Simulation summary

DFT (r2SCAN) predicts that Y6AsP3S2 (C2/m) has a CIE 1976 lightness of 56, an a* of 0.00, a colour coordinate b* of -9 and a chroma (C*ab) of 9.
DFT (r2SCAN) gives the Mn-Fe-Al compound MnFe5Al4 (Pmm2) a Mn-site Vzz of -2.30 ×10²¹ V/m², a Mn-site field-gradient asymmetry parameter of 0.46, a Mn NQCC (absolute value) of 18.3 MHz and a highest-frequency Mn NQR line of 5.29 MHz.
DFT (r2SCAN) gives Ti8In2C3N3 (P-3m1) an E_f of -1.24 eV per atom.
r2SCAN + SOC gives CsPtCuH6 (P312) a SOC-induced valence-band spin splitting of 37 meV, a spin-splitting coefficient αVB of 0.23 eV Å and a CB spin splitting of 86 meV.
r2SCAN+U gives AgMn(PO4)2 (P-1) a second-order elastic constant C11 of 127 GPa, a second-order elastic constant C12 of 7.9 GPa, a second-order elastic constant C13 of 26.1 GPa, a second-order elastic constant C22 of 109 GPa, a second-order elastic constant C23 of 20.0 GPa and a second-order elastic constant C33 of 52.7 GPa.
DFT (r2SCAN) predicts that the Ni-Cu-Al compound Ni2Cu3Al (Cmmm) has a ρλ product along the least favorable axis of 15.2 ×10⁻¹⁶ Ω m².
r2SCAN+rVV10 gives Ba2Bi (I4/mmm) a plasma frequency of 1.86 eV, a √⟨v_F²⟩ of 3.67 ×10⁵ m/s, a product of electrical resistivity ρ and carrier mean free path λ of 54.6 ×10⁻¹⁶ Ω m², a minimum unscreened plasma frequency of 0.52 eV, a Drude plasma energy (maximum over directions) of 2.25 eV and a resistivity–mean free path product along the best axis of 37.6 ×10⁻¹⁶ Ω m².
DFT (r2SCAN) predicts that SrSbF7 (P-1) has a splitting of the top two valence bands of 0.03 eV.
r2SCAN+rVV10 predicts that Ca4SbAsI2 (P2/m) has an electron effective mass in a direction tilted 16 degrees from the a axis of 0.44 mₑ, an electron mass parallel to the b-axis of 0.46 mₑ and an electron mass 16° off the ab-plane normal of 0.50 mₑ.
DFT (r2SCAN) predicts that the yttrium platinum gold silicide Y2Pt4AuSi3 (P-4m2) has an average Bader charge of Y of 1.87 e, an average Bader charge of Pt of -1.50 e, an average Bader charge of Au of -0.54 e and an average Bader charge of Si of 0.93 e.
r2SCAN+rVV10 predicts that Ca3PI3 (I4132) has an E_hull of 0.0 meV atom⁻¹, an E_coh per atom of 3.84 eV per atom, a ρ_calc of 3.83 g/cm3 and a formation energy E_f calculated with spin–orbit coupling (SOC) of -1.745 eV per atom.
DFT (r2SCAN) predicts that fluorite-type GdH2 has a mean Bader atomic volume of gadolinium of 18.4 Å³ and a mean Bader atomic volume of hydrogen of 9.3 Å³.
DFT (r2SCAN) gives KBi2SbO6 (R3) a hole effective mass mh* in the (001) plane of 3.6 mₑ and a hole effective mass along the c axis of 2.5 mₑ.
DFT (r2SCAN) predicts that ordered Mg0.875Zn0.125 (I4/mmm) has a volume of 21.3 Å³/atom.
DFT (r2SCAN) predicts that the Cu-Zn-Al compound Cu4ZnAl3 (Pmma) has a nearest-neighbour Cu–Al distance of 2.55 Å and a nearest-neighbour Cu–Zn distance of 2.58 Å.
DFT (r2SCAN) predicts that the silver tungsten oxide Ag2W2O7 (C2/m) has an E_hull of 66 meV atom⁻¹, an E_coh per atom of 5.46 eV per atom, a ρ_calc of 6.61 g/cm3 and a formation energy E_f calculated with spin–orbit coupling (SOC) of -1.667 eV per atom.